Relaxed structures from a DFT study of Gd on Ga's site in GaAl3P4 (P-43m)

They can include metastable forms and reference structures, such as a clean host or a free molecule. Learned potentials proposed many of the starting structures, and made any amorphous part.

A periodic cell (Al18Ga5GdP24), relaxed in r2SCAN with forces of up to 0.16 eV/Å left:
48
Lattice="-5.4726 -5.4726 5.4726 -5.4726 5.4726 5.4726 -5.4726 0 -10.9453" pbc="T T T"
P -6.815 1.336 -6.872
Gd -10.949 -5.438 -5.467
Al -8.148 -2.676 -5.462
Ga -5.446 0.006 -5.507
Al -8.16 2.678 -5.478
P -6.789 -1.325 -4.104
P -9.576 1.364 -4.107
P -9.384 -3.918 -3.916
Al -13.635 -0.015 -2.766
Al -2.788 0.004 -2.802
Al -10.932 -2.676 -2.685
Al -5.467 -2.733 -2.735
Al -8.203 0.005 -2.745
Al -10.945 2.676 -2.687
P -4.09 -1.375 -1.384
P -6.84 1.378 -1.387
P -9.563 4.087 -1.377
P -6.816 -4.085 -1.332
P -9.571 -1.318 -1.334
P -12.319 1.335 -1.323
Ga -5.468 0.003 -0.053
Al -8.207 -2.716 -0.004
Ga -10.946 0.001 0.044
Al -8.207 2.724 -0.003
P -9.598 -4.083 1.325
P -6.844 -1.316 1.325
P -4.096 1.338 1.318
P -12.325 -1.376 1.376
P -9.576 1.377 1.379
P -6.851 4.089 1.368
Al -10.948 -2.732 2.728
Al -5.484 -2.676 2.676
Al -8.211 0.006 2.737
Al -5.472 2.678 2.682
Al -13.627 0.004 2.794
Al -2.782 -0.016 2.76
P -7.026 -3.922 3.91
P -3.949 3.922 3.946
P -4.123 -1.378 4.121
P -9.621 -1.328 4.097
P -6.839 1.363 4.102
Al -8.262 -2.678 5.455
Ga -10.965 0.004 5.498
Ga -5.47 -0.003 5.469
Al -8.259 2.676 5.47
P -6.818 -1.375 6.817
P -9.601 1.335 6.867
P -7.003 3.913 6.999

A periodic cell (Al18Ga5GdP24, charge +2), relaxed in r2SCAN with forces of up to 0.21 eV/Å left:
48
Lattice="-5.4726 -5.4726 5.4726 -5.4726 5.4726 5.4726 -5.4726 0 -10.9453" pbc="T T T"
P -9.6 -1.447 -6.804
P -6.887 1.335 -6.85
Gd -10.957 -4.939 -5.451
Al -8.094 -2.716 -5.49
Ga -5.482 -0.016 -5.528
Al -8.244 2.726 -5.479
P -4.166 1.377 -4.192
P -6.797 -1.356 -4.076
P -9.584 1.341 -4.117
P -12.339 4.069 -4.074
P -9.222 -3.868 -3.734
Al -2.844 -0.089 -2.882
Al -13.646 -0.072 -2.752
Al -8.214 0.001 -2.763
Al -10.94 2.707 -2.753
Al -5.486 2.707 -2.764
Al -10.976 -2.696 -2.627
P -4.09 -1.387 -1.37
P -12.295 1.321 -1.382
P -6.843 1.353 -1.381
P -9.582 4.059 -1.359
P -9.555 -1.331 -1.342
Al -8.204 -2.734 -0.004
Ga -10.947 -0.002 0.044
Ga -5.458 0.002 -0.049
Al -8.205 2.694 -0.004
P -6.857 -1.337 1.346
P -6.834 4.061 1.35
P -12.324 -1.392 1.361
P -4.117 1.327 1.379
P -9.571 1.357 1.376
Al -5.428 -2.706 2.627
Al -2.772 -0.073 2.748
Al -5.475 2.716 2.749
Al -8.2 0.002 2.756
Al -10.926 2.712 2.751
Al -13.567 -0.096 2.868
P -7.179 -3.878 3.734
P -9.625 -1.353 4.066
P -6.829 1.342 4.109
P -12.252 1.382 4.174
Al -8.32 -2.712 5.471
Ga -10.937 -0.018 5.512
Ga -5.472 -0.022 5.47
Al -8.18 2.718 5.466
P -6.814 -1.452 6.798
P -9.53 1.329 6.838
P -9.564 -1.384 9.549

A periodic cell (Al18Ga5GdP24, charge +2, atomic moments summing to 1.2 μB), relaxed in r2SCAN with forces of up to 0.13 eV/Å left:
48
Lattice="-5.4726 -5.4726 5.4726 -5.4726 5.4726 5.4726 -5.4726 0 -10.9453" pbc="T T T"
P -6.829 1.332 -6.855
P -9.598 -1.396 -6.817
Al -8.109 -2.673 -5.496
Ga -5.45 -0.019 -5.506
Al -8.184 2.689 -5.467
P -6.789 -1.334 -4.083
P -9.574 1.347 -4.11
P -12.415 3.965 -4.001
P -9.289 -3.849 -3.817
Al -2.808 -0.069 -2.822
Al -13.647 -0.021 -2.761
Al -8.201 0.006 -2.746
Al -10.933 2.681 -2.71
Al -5.481 2.721 -2.743
Al -10.966 -2.666 -2.647
P -4.1 -1.39 -1.371
P -12.311 1.327 -1.351
P -6.838 1.363 -1.376
P -9.569 4.07 -1.367
P -6.813 -4.085 -1.333
P -9.556 -1.318 -1.331
Al -8.207 -2.729 -0.005
Ga -10.948 0 0.042
Ga -5.46 0.003 -0.047
Al -8.207 2.702 -0.003
P -9.602 -4.087 1.325
P -6.859 -1.32 1.328
P -4.101 1.329 1.348
P -12.315 -1.391 1.366
P -9.579 1.366 1.372
P -6.846 4.071 1.358
Al -5.444 -2.671 2.643
Al -8.215 0.006 2.739
Al -10.934 2.723 2.736
Al -5.486 2.685 2.705
Al -13.605 -0.069 2.815
Al -2.768 -0.023 2.756
P -7.124 -3.852 3.813
P -3.999 3.966 3.992
P -9.629 -1.332 4.075
P -6.841 1.346 4.104
Gd -5.471 -5.256 5.472
Al -8.307 -2.669 5.483
Ga -10.966 -0.019 5.496
Ga -5.473 0.01 5.471
Al -8.233 2.687 5.461
P -6.819 -1.4 6.81
P -9.586 1.33 6.846

A periodic cell (Al18Ga5GdP24, charge -2), relaxed in r2SCAN with forces of up to 0.15 eV/Å left:
48
Lattice="-5.4726 -5.4726 5.4726 -5.4726 5.4726 5.4726 -5.4726 0 -10.9453" pbc="T T T"
P -6.819 1.339 -6.88
P -9.596 -1.379 -6.819
Al -8.131 -2.703 -5.474
Ga -5.446 0.03 -5.51
Al -8.14 2.693 -5.475
P -6.794 -1.322 -4.11
P -9.564 1.37 -4.123
P -9.384 -3.968 -3.965
P -12.49 3.895 -3.896
Al -13.627 -0.02 -2.761
Al -8.192 0.041 -2.754
Al -2.761 0.005 -2.791
Al -10.915 -2.704 -2.71
Al -10.9 2.675 -2.68
P -14.89 -1.496 -1.483
P -4.074 -1.366 -1.386
P -9.554 -1.326 -1.366
P -6.832 1.398 -1.394
P -9.539 4.108 -1.38
P -6.801 -4.063 -1.333
P -12.287 1.331 -1.338
Ga -5.456 0.016 -0.058
Al -8.203 -2.713 -0.016
Ga -10.92 0.008 0.032
Gd -0.114 0.035 0.007
Al -8.2 2.722 -0.016
P -9.594 -4.074 1.32
P -6.838 -1.299 1.315
P -4.089 1.362 1.326
P -12.302 -1.369 1.373
P -9.561 1.39 1.374
P -6.851 4.103 1.364
Al -10.939 -2.734 2.716
Al -5.465 -2.646 2.654
Al -8.185 0.019 2.736
Al -10.937 2.741 2.722
Al -5.462 2.747 2.707
Al -13.606 0.03 2.778
Al -2.796 -0.023 2.758
P -7.036 -3.874 3.873
P -9.614 -1.303 4.079
P -6.821 1.377 4.098
Al -8.265 -2.642 5.439
Ga -10.962 0.006 5.489
Ga -5.477 -0.021 5.46
Al -8.236 2.706 5.463
P -6.823 -1.377 6.815
P -9.588 1.338 6.85

A periodic cell (Al18Ga5GdP24, charge -2, atomic moments summing to 0.4 μB), relaxed in r2SCAN with forces of up to 0.18 eV/Å left:
48
Lattice="-5.4726 -5.4726 5.4726 -5.4726 5.4726 5.4726 -5.4726 0 -10.9453" pbc="T T T"
P -6.836 1.335 -6.876
Al -8.167 -2.714 -5.478
Ga -5.469 -0.003 -5.51
Al -8.183 2.692 -5.488
P -6.813 -1.345 -4.112
P -9.579 1.357 -4.114
P -9.401 -3.964 -3.946
Al -13.644 -0.017 -2.761
Al -8.212 -0.004 -2.754
Al -2.8 -0.007 -2.818
Al -5.479 2.734 -2.752
Al -10.938 -2.707 -2.715
Al -10.937 2.661 -2.688
P -4.094 -1.381 -1.387
P -9.576 -1.343 -1.357
P -6.853 1.378 -1.396
P -9.571 4.086 -1.382
P -6.822 -4.087 -1.344
P -12.309 1.313 -1.329
Ga -5.485 0 -0.058
Al -8.21 -2.721 -0.012
Ga -10.937 -0.023 0.04
Gd -0.111 0 0.039
Al -8.216 2.718 -0.01
P -9.617 -4.088 1.31
P -6.846 -1.331 1.323
P -4.108 1.336 1.321
P -12.328 -1.389 1.371
P -9.577 1.373 1.374
P -6.863 4.085 1.357
Al -5.478 -2.697 2.676
Al -8.206 0.001 2.728
Al -10.945 2.735 2.727
Al -5.481 2.691 2.691
Al -13.632 -0.009 2.777
Al -2.803 -0.013 2.765
P -7.045 -3.93 3.877
P -3.977 3.963 3.958
P -4.138 -1.387 4.127
P -9.618 -1.338 4.084
P -6.844 1.358 4.1
Al -8.258 -2.697 5.445
Ga -10.975 -0.009 5.477
Ga -5.481 -0.016 5.471
Al -8.267 2.661 5.463
P -6.831 -1.386 6.813
P -9.611 1.316 6.853
P -7.058 3.869 7.051

A periodic cell (Al18Ga5GdP24, charge +1, atomic moments summing to 0.6 μB), relaxed in r2SCAN with forces of up to 0.14 eV/Å left:
48
Lattice="-5.4726 -5.4726 5.4726 -5.4726 5.4726 5.4726 -5.4726 0 -10.9453" pbc="T T T"
P -6.855 1.334 -6.864
P -9.598 -1.415 -6.816
Gd -10.953 -5.15 -5.45
Al -8.114 -2.692 -5.482
Ga -5.464 -0.002 -5.519
Al -8.206 2.7 -5.477
P -6.789 -1.34 -4.092
P -9.577 1.343 -4.112
P -9.272 -3.874 -3.796
Al -2.824 -0.055 -2.849
Al -13.646 -0.046 -2.754
Al -8.205 -0.001 -2.752
Al -5.48 2.722 -2.757
Al -10.938 2.688 -2.725
Al -10.958 -2.682 -2.649
P -4.092 -1.385 -1.375
P -12.306 1.329 -1.356
P -6.84 1.365 -1.386
P -9.574 4.071 -1.369
P -6.795 -4.09 -1.311
P -9.564 -1.322 -1.335
Ga -5.462 0.006 -0.051
Al -8.206 -2.726 -0.004
Ga -10.946 0.003 0.045
Al -8.207 2.707 -0.005
P -9.619 -4.093 1.301
P -6.846 -1.325 1.329
P -12.322 -1.387 1.364
P -4.107 1.336 1.353
P -9.572 1.367 1.378
P -6.842 4.071 1.358
Al -5.455 -2.69 2.645
Al -8.207 -0.002 2.742
Al -2.778 -0.049 2.749
Al -10.933 2.723 2.745
Al -5.478 2.697 2.723
Al -13.584 -0.058 2.841
P -7.122 -3.891 3.801
P -4.04 4.016 4.032
P -9.625 -1.341 4.08
P -6.838 1.343 4.104
Al -8.298 -2.693 5.464
Ga -10.951 -0.009 5.505
Ga -5.473 -0.016 5.47
Al -8.217 2.693 5.465
P -6.822 -1.417 6.81
P -9.564 1.33 6.851
P -6.921 3.995 6.92

A periodic cell (Al18Ga5GdP24, charge +1, atomic moments summing to 0.6 μB), relaxed in r2SCAN with forces of up to 0.14 eV/Å left:
48
Lattice="-5.4726 -5.4726 5.4726 -5.4726 5.4726 5.4726 -5.4726 0 -10.9453" pbc="T T T"
P -6.84 1.308 -6.864
Al -8.16 -2.747 -5.463
Ga -5.478 -0.057 -5.517
Al -8.192 2.655 -5.474
P -4.16 1.365 -4.178
P -6.815 -1.382 -4.102
P -9.582 1.32 -4.108
P -9.424 -4.011 -3.942
Al -2.845 -0.085 -2.855
Al -13.647 -0.065 -2.757
Al -8.217 -0.04 -2.754
Al -5.5 2.7 -2.756
Al -10.943 -2.736 -2.691
Al -10.941 2.647 -2.704
P -9.588 -1.362 -1.351
P -4.103 -1.421 -1.378
P -6.857 1.335 -1.389
P -9.573 4.046 -1.376
P -12.323 1.3 -1.349
Ga -5.474 -0.023 -0.065
Al -8.221 -2.753 -0.028
Ga -10.961 -0.039 0.03
Al -8.22 2.682 -0.008
P -6.869 -1.347 1.313
P -4.107 1.293 1.338
P -12.336 -1.414 1.366
P -9.589 1.337 1.366
P -6.85 4.046 1.359
Al -5.441 -2.681 2.63
Al -8.222 -0.018 2.732
Al -10.953 2.692 2.73
Al -5.479 2.653 2.704
Al -13.644 -0.055 2.786
Al -2.774 -0.067 2.761
P -7.201 -3.81 3.734
P -4.009 3.939 3.997
P -9.646 -1.353 4.072
P -4.129 -1.425 4.13
P -12.306 1.347 4.126
P -6.847 1.32 4.099
Gd -5.605 -5.311 5.355
Al -8.324 -2.681 5.488
Ga -10.986 -0.023 5.488
Ga -5.478 -0.03 5.47
Al -8.238 2.651 5.471
P -6.825 -1.426 6.809
P -9.593 1.292 6.852
P -6.951 3.928 6.952

A periodic cell (Al36Ga11GdP48), relaxed in r2SCAN:
96
Lattice="5.4726 10.9453 5.4726 5.4726 5.4726 -10.9453 -5.4726 10.9453 -5.4726" pbc="T T T"
Gd 0.007 16.402 -16.408
P 1.368 15.038 -12.318
Ga 0.003 10.942 -10.946
Al 2.738 13.669 -10.946
Ga 0.004 16.412 -10.946
Al 2.736 19.147 -10.942
P 4.103 9.564 -9.576
P 1.375 12.303 -9.58
P -1.367 15.042 -9.58
P 4.105 15.036 -9.581
P 1.373 17.779 -9.572
P 4.102 20.518 -9.579
Al 5.478 8.251 -8.153
Al 2.735 10.933 -8.21
Al 0.002 13.665 -8.221
Al 5.468 13.667 -8.209
Al 2.741 16.401 -8.215
Al -0.002 19.144 -8.211
Al 5.469 19.147 -8.216
Al 2.731 21.876 -8.206
Al 5.461 24.567 -8.159
P 1.372 15.026 -6.862
P 4.104 17.779 -6.852
P 6.813 20.543 -6.853
P 4.096 6.834 -6.843
P 1.367 9.569 -6.841
P 6.837 9.606 -6.799
P -1.371 12.307 -6.85
P 4.096 12.303 -6.844
P 6.841 15.037 -6.846
P 1.365 20.511 -6.842
P 4.088 23.224 -6.809
Ga 0 5.469 -5.469
Al 2.724 8.192 -5.469
Ga 0 10.938 -5.47
Al 8.151 13.618 -5.466
Al -2.679 13.725 -5.467
Al 2.736 13.672 -5.478
Ga 0.026 16.412 -5.504
Ga 5.47 16.407 -5.478
Al 2.747 19.15 -5.482
Al 8.16 19.193 -5.481
Al 2.736 24.615 -5.466
Ga 5.442 10.938 -5.447
P 1.367 6.829 -4.097
P -1.37 9.565 -4.104
P 4.085 9.553 -4.101
P 1.374 12.308 -4.104
P 6.799 12.28 -4.084
P 4.104 15.037 -4.108
P -1.324 15.079 -4.108
P 1.389 17.753 -4.146
P 6.845 17.776 -4.106
P 4.145 20.503 -4.136
P -3.933 12.485 -3.934
P 9.398 14.871 -3.933
Al 0.008 19.091 -2.794
Al 2.791 21.873 -2.794
Al 2.738 5.459 -2.737
Al 0.002 8.197 -2.735
Al -2.688 10.944 -2.689
Al 2.729 10.928 -2.734
Al 0.007 13.675 -2.737
Al 5.464 13.677 -2.726
Al -2.733 16.404 -2.735
Al 2.741 16.404 -2.742
Al 8.152 16.399 -2.682
Al 5.479 19.141 -2.737
P 1.538 20.347 -1.546
P 1.37 4.092 -1.371
P -1.372 6.831 -1.374
P 4.103 6.832 -1.379
P 1.367 9.563 -1.366
P 4.092 12.305 -1.372
P 1.371 15.045 -1.37
P -1.373 17.785 -1.374
P 4.137 17.752 -1.383
P -1.341 12.314 -1.344
P 6.81 15.031 -1.328
Ga 0.001 5.464 0.001
Al 2.737 8.193 -0.003
Ga 0 10.933 -0.001
Ga 5.467 10.936 -0.003
Al 2.732 13.673 -0.002
Ga 0 16.414 -0.001
Al 2.787 19.096 -0.011
P 1.342 12.309 1.342
P 4.094 15.071 1.342
P 1.372 6.831 1.372
P 4.1 9.565 1.368
P 6.84 12.303 1.37
P 1.371 17.786 1.37
Al 2.692 10.943 2.691
Al 5.466 13.72 2.688
Al 2.733 16.407 2.733
P 3.943 12.471 3.943

A periodic cell (Al18Ga5GdP24, charge +1, net moment 1 μB), relaxed in HSE06 with forces of up to 0.15 eV/Å left:
48
Lattice="-5.4726 -5.4726 5.4726 -5.4726 5.4726 5.4726 -5.4726 0 -10.9453" pbc="T T T"
P -6.857 1.326 -6.861
P -9.597 -1.402 -6.818
Al -8.116 -2.695 -5.497
Ga -5.462 -0.005 -5.516
Al -8.208 2.706 -5.487
Gd -10.944 -5.147 -5.446
P -6.802 -1.343 -4.095
P -9.582 1.358 -4.117
P -12.371 4.009 -4.045
P -9.273 -3.869 -3.797
Al -2.822 -0.054 -2.84
Al -8.216 0.003 -2.758
Al -5.474 2.723 -2.75
Al -10.973 -2.685 -2.654
Al -13.658 -0.053 -2.747
Al -10.945 2.694 -2.726
P -4.093 -1.393 -1.374
P -12.303 1.318 -1.36
P -6.848 1.365 -1.393
P -9.573 4.068 -1.37
P -6.8 -4.087 -1.318
P -9.569 -1.33 -1.342
Ga -5.468 0.002 -0.057
Al -8.206 -2.724 -0.003
Ga -10.944 0 0.049
Al -8.206 2.708 -0.004
P -9.614 -4.093 1.306
P -6.841 -1.333 1.337
P -12.32 -1.396 1.365
P -4.11 1.323 1.351
P -9.565 1.365 1.384
P -6.845 4.07 1.362
Al -5.447 -2.695 2.653
Al -2.767 -0.055 2.74
Al -8.196 0.001 2.748
Al -10.936 2.726 2.739
Al -5.47 2.7 2.718
Al -13.585 -0.062 2.835
P -7.112 -3.898 3.815
P -4.062 4.027 4.048
P -9.613 -1.341 4.085
P -6.833 1.36 4.106
Al -8.294 -2.699 5.473
Ga -10.955 -0.012 5.502
Ga -5.475 -0.009 5.47
Al -8.215 2.698 5.474
P -6.825 -1.405 6.811
P -9.566 1.324 6.849

A periodic cell (Al18Ga5GdP24), relaxed in HSE06 with forces of up to 0.14 eV/Å left:
48
Lattice="-5.4726 -5.4726 5.4726 -5.4726 5.4726 5.4726 -5.4726 0 -10.9453" pbc="T T T"
P -6.813 1.332 -6.869
P -9.597 -1.371 -6.817
Gd -10.946 -5.436 -5.468
Al -8.152 -2.685 -5.467
Ga -5.443 0.001 -5.504
Al -8.164 2.682 -5.484
P -6.802 -1.325 -4.108
P -9.572 1.367 -4.107
P -12.457 3.928 -3.954
P -9.4 -3.93 -3.931
Al -13.639 -0.014 -2.765
Al -2.786 0.006 -2.792
Al -10.937 -2.681 -2.69
Al -5.475 -2.728 -2.736
Al -8.209 0.004 -2.741
Al -10.943 2.676 -2.687
P -4.087 -1.383 -1.382
P -6.842 1.384 -1.395
P -9.558 4.089 -1.383
P -6.822 -4.084 -1.333
P -9.581 -1.322 -1.335
P -12.314 1.329 -1.324
Ga -5.47 0.005 -0.061
Al -8.206 -2.709 -0.003
Al -8.209 2.725 -0.005
Ga -10.94 0.004 0.054
P -9.592 -4.084 1.325
P -6.83 -1.32 1.327
P -4.099 1.331 1.32
P -12.324 -1.381 1.374
P -9.571 1.385 1.39
P -6.859 4.088 1.374
Al -10.941 -2.73 2.727
Al -5.476 -2.682 2.683
Al -8.205 0.002 2.733
Al -5.472 2.68 2.681
Al -13.627 0.006 2.784
Al -2.78 -0.018 2.76
P -7.01 -3.932 3.925
P -3.964 3.936 3.954
P -9.613 -1.327 4.099
P -6.843 1.368 4.098
Al -8.262 -2.685 5.457
Ga -10.973 -0.002 5.495
Ga -5.474 0.006 5.471
Al -8.252 2.679 5.478
P -6.822 -1.373 6.814
P -9.605 1.33 6.859

A periodic cell (Al18Ga5GdP24, charge +2), relaxed in HSE06:
48
Lattice="-5.4726 -5.4726 5.4726 -5.4726 5.4726 5.4726 -5.4726 0 -10.9453" pbc="T T T"
P -9.595 -1.384 -6.816
P -6.828 1.32 -6.846
Al -8.107 -2.676 -5.514
Ga -5.441 -0.022 -5.495
Al -8.19 2.689 -5.474
P -6.801 -1.34 -4.086
P -9.578 1.357 -4.11
P -12.389 3.992 -4.027
P -9.282 -3.836 -3.81
Al -2.808 -0.082 -2.817
Al -13.655 -0.023 -2.756
Al -8.211 0.007 -2.75
Al -10.94 2.686 -2.716
Al -5.482 2.723 -2.735
Al -10.985 -2.671 -2.647
P -4.1 -1.401 -1.366
P -12.304 1.316 -1.354
P -6.847 1.361 -1.381
P -9.573 4.065 -1.369
P -6.824 -4.081 -1.348
P -9.561 -1.328 -1.339
Ga -5.469 -0.004 -0.051
Al -8.209 -2.73 -0.005
Ga -10.942 -0.003 0.049
Al -8.206 2.706 -0.003
P -9.593 -4.084 1.341
P -6.857 -1.335 1.339
P -4.107 1.317 1.348
P -12.315 -1.401 1.361
P -9.567 1.366 1.378
P -6.842 4.066 1.363
Al -5.423 -2.675 2.644
Al -8.205 0.008 2.745
Al -2.758 -0.027 2.748
Al -10.933 2.724 2.729
Al -5.479 2.686 2.709
Al -13.606 -0.081 2.811
P -7.132 -3.837 3.805
P -4.02 3.987 4.013
P -9.618 -1.336 4.078
P -6.838 1.358 4.106
Gd -5.466 -5.228 5.467
Al -8.31 -2.671 5.5
Ga -10.977 -0.021 5.485
Ga -5.473 0.015 5.471
Al -8.227 2.689 5.47
P -6.82 -1.39 6.811
P -9.589 1.318 6.835

A periodic cell (Al18Ga5GdP24, charge -2), relaxed in HSE06:
48
Lattice="-5.4726 -5.4726 5.4726 -5.4726 5.4726 5.4726 -5.4726 0 -10.9453" pbc="T T T"
P -6.826 1.336 -6.885
P -9.588 -1.381 -6.818
Al -8.131 -2.706 -5.47
Ga -5.447 0.039 -5.51
Al -8.139 2.69 -5.473
P -6.796 -1.317 -4.112
P -9.572 1.366 -4.132
P -9.392 -3.973 -3.966
P -12.475 3.905 -3.9
Al -13.629 -0.022 -2.763
Al -8.196 0.047 -2.758
Al -2.751 -0.002 -2.782
Al -10.915 -2.706 -2.704
Al -10.897 2.675 -2.68
P -14.885 -1.494 -1.476
P -4.083 -1.371 -1.394
P -9.555 -1.321 -1.365
P -6.829 1.393 -1.394
P -9.541 4.112 -1.378
P -6.802 -4.067 -1.33
P -12.29 1.331 -1.341
Ga -5.454 0.01 -0.055
Al -8.208 -2.718 -0.017
Ga -10.92 0.017 0.032
Gd -0.109 0.034 -0.007
Al -8.202 2.718 -0.02
P -9.586 -4.081 1.33
P -6.842 -1.304 1.313
P -4.097 1.369 1.326
P -12.301 -1.365 1.37
P -9.555 1.386 1.38
P -6.852 4.098 1.36
Al -10.941 -2.737 2.713
Al -5.462 -2.64 2.656
Al -8.18 0.013 2.744
Al -2.8 -0.024 2.749
Al -10.944 2.736 2.717
Al -5.462 2.755 2.713
Al -13.608 0.031 2.778
P -7.029 -3.873 3.877
P -9.619 -1.307 4.077
P -6.823 1.385 4.1
Al -8.265 -2.64 5.441
Ga -10.957 0.008 5.495
Ga -5.484 -0.027 5.453
Al -8.233 2.72 5.463
P -6.821 -1.382 6.819
P -9.582 1.346 6.852

A periodic cell (Al18Ga5GdP24, charge +1, net moment 1 μB), relaxed in DD-RSH-CAM:
48
Lattice="-5.4726 -5.4726 5.4726 -5.4726 5.4726 5.4726 -5.4726 0 -10.9453" pbc="T T T"
P -6.865 1.332 -6.869
Al -8.113 -2.691 -5.496
Ga -5.466 -0.002 -5.52
Al -8.209 2.703 -5.483
Gd -10.939 -5.131 -5.442
P -6.799 -1.346 -4.089
P -9.577 1.355 -4.112
P -9.259 -3.859 -3.784
Al -13.653 -0.052 -2.751
Al -2.821 -0.057 -2.843
Al -8.211 0.002 -2.756
Al -5.476 2.721 -2.752
Al -10.972 -2.682 -2.65
Al -10.943 2.693 -2.728
P -4.091 -1.394 -1.377
P -12.308 1.325 -1.365
P -6.848 1.367 -1.393
P -9.574 4.064 -1.37
P -6.801 -4.085 -1.319
P -9.561 -1.331 -1.343
Ga -5.466 0.003 -0.053
Al -8.207 -2.728 -0.002
Ga -10.946 0.001 0.046
Al -8.206 2.707 -0.005
P -9.613 -4.093 1.309
P -6.85 -1.334 1.336
P -12.323 -1.398 1.366
P -4.106 1.332 1.355
P -9.564 1.367 1.383
P -6.845 4.066 1.361
Al -5.452 -2.694 2.649
Al -2.774 -0.054 2.741
Al -8.202 -0.001 2.746
Al -10.933 2.723 2.74
Al -5.474 2.699 2.72
Al -13.583 -0.067 2.84
P -7.116 -3.898 3.81
P -4.054 4.023 4.042
P -4.124 -1.412 4.124
P -9.616 -1.346 4.08
P -6.839 1.356 4.101
Al -8.295 -2.698 5.469
Ga -10.951 -0.009 5.505
Ga -5.475 -0.011 5.469
Al -8.215 2.697 5.47
P -6.827 -1.414 6.812
P -9.559 1.332 6.855
P -6.906 4.005 6.905

A periodic cell (Al18Ga5GdP24), relaxed in DD-RSH-CAM:
48
Lattice="-5.4726 -5.4726 5.4726 -5.4726 5.4726 5.4726 -5.4726 0 -10.9453" pbc="T T T"
P -6.817 1.338 -6.875
Gd -10.949 -5.439 -5.467
Al -8.15 -2.679 -5.464
Ga -5.445 0.003 -5.504
Al -8.162 2.68 -5.481
P -6.797 -1.33 -4.1
P -9.571 1.369 -4.104
P -9.391 -3.922 -3.923
Al -13.637 -0.016 -2.765
Al -2.785 0.004 -2.797
Al -10.934 -2.677 -2.687
Al -5.468 -2.731 -2.735
Al -8.205 0.006 -2.744
Al -10.943 2.676 -2.686
P -4.085 -1.381 -1.385
P -6.845 1.383 -1.393
P -9.558 4.085 -1.381
P -6.822 -4.081 -1.338
P -9.57 -1.322 -1.337
P -12.321 1.336 -1.328
Ga -5.469 0.004 -0.055
Al -8.207 -2.714 -0.003
Ga -10.944 0.003 0.048
Al -8.207 2.725 -0.004
P -9.592 -4.081 1.331
P -6.843 -1.321 1.329
P -4.093 1.338 1.323
P -12.328 -1.381 1.378
P -9.569 1.383 1.386
P -6.856 4.085 1.372
Al -10.947 -2.732 2.727
Al -5.48 -2.678 2.679
Al -8.208 0.006 2.736
Al -5.472 2.679 2.681
Al -13.628 0.004 2.789
Al -2.781 -0.017 2.761
P -7.02 -3.925 3.916
P -3.955 3.926 3.948
P -4.121 -1.379 4.122
P -9.615 -1.332 4.092
P -6.844 1.369 4.097
Al -8.262 -2.68 5.456
Ga -10.968 0.001 5.495
Ga -5.472 0.003 5.469
Al -8.256 2.677 5.473
P -6.822 -1.378 6.818
P -9.6 1.336 6.868
P -6.996 3.917 6.998

A periodic cell (Al18Ga5GdP24, charge +2, net moment 2 μB), relaxed in DD-RSH-CAM:
48
Lattice="-5.4726 -5.4726 5.4726 -5.4726 5.4726 5.4726 -5.4726 0 -10.9453" pbc="T T T"
P -6.84 1.327 -6.851
P -9.591 -1.391 -6.821
Al -8.101 -2.671 -5.52
Ga -5.447 -0.019 -5.5
Al -8.194 2.689 -5.469
P -6.8 -1.345 -4.079
P -9.575 1.354 -4.106
P -9.265 -3.82 -3.793
Al -2.81 -0.093 -2.819
Al -13.654 -0.031 -2.755
Al -8.21 0.005 -2.749
Al -10.938 2.689 -2.722
Al -5.483 2.717 -2.735
Al -10.991 -2.667 -2.64
P -6.827 -4.086 -1.353
P -4.101 -1.406 -1.366
P -12.309 1.324 -1.365
P -6.849 1.358 -1.382
P -9.573 4.06 -1.367
P -9.554 -1.334 -1.338
Al -8.21 -2.739 -0.004
Ga -10.947 -0.001 0.043
Ga -5.466 -0.003 -0.046
Al -8.207 2.701 -0.002
P -9.591 -4.09 1.346
P -6.865 -1.341 1.339
P -12.314 -1.406 1.362
P -4.104 1.323 1.359
P -9.566 1.362 1.379
P -6.842 4.061 1.36
Al -5.417 -2.671 2.637
Al -8.208 0.006 2.745
Al -2.756 -0.034 2.745
Al -10.932 2.717 2.73
Al -5.481 2.688 2.713
Al -13.605 -0.092 2.813
P -7.152 -3.82 3.787
P -4.027 3.992 4.021
P -9.622 -1.34 4.074
P -6.84 1.354 4.101
Gd -5.463 -5.184 5.461
Al -8.318 -2.667 5.507
Ga -10.971 -0.016 5.492
Ga -5.472 0.009 5.471
Al -8.219 2.69 5.466
P -6.822 -1.398 6.813
P -9.574 1.326 6.843
P -6.907 4 6.907

A periodic cell (Al18Ga5GdP24, charge +2), relaxed in DD-RSH-CAM with forces of up to 0.13 eV/Å left:
48
Lattice="-5.4726 -5.4726 5.4726 -5.4726 5.4726 5.4726 -5.4726 0 -10.9453" pbc="T T T"
P -6.895 1.333 -6.856
P -9.592 -1.432 -6.814
Gd -10.952 -4.939 -5.46
Al -8.091 -2.708 -5.519
Ga -5.482 -0.017 -5.532
Al -8.238 2.724 -5.483
P -4.165 1.371 -4.18
P -6.807 -1.364 -4.071
P -9.579 1.352 -4.118
P -12.317 4.077 -4.097
P -9.2 -3.833 -3.723
Al -2.847 -0.09 -2.876
Al -8.217 0.006 -2.765
Al -10.941 2.71 -2.76
Al -5.487 2.7 -2.754
Al -13.653 -0.081 -2.746
Al -10.994 -2.693 -2.632
P -4.089 -1.399 -1.372
P -9.546 -1.344 -1.354
P -12.296 1.32 -1.398
P -6.85 1.346 -1.377
P -9.577 4.052 -1.365
Al -8.209 -2.746 -0.004
Ga -10.953 -0.009 0.038
Ga -5.455 -0.008 -0.041
Al -8.208 2.692 -0.001
P -12.325 -1.404 1.368
P -6.871 -1.354 1.358
P -4.116 1.325 1.393
P -9.569 1.351 1.377
P -6.84 4.053 1.361
Al -5.405 -2.699 2.627
Al -2.761 -0.081 2.738
Al -10.928 2.706 2.746
Al -8.2 0.008 2.759
Al -5.471 2.717 2.755
Al -13.565 -0.097 2.866
P -7.201 -3.833 3.717
P -9.616 -1.361 4.062
P -6.832 1.352 4.108
P -4.107 4.091 4.098
P -12.256 1.378 4.168
Al -8.323 -2.704 5.501
Ga -10.94 -0.022 5.518
Ga -5.473 -0.02 5.47
Al -8.178 2.719 5.471
P -6.822 -1.439 6.807
P -9.521 1.327 6.841
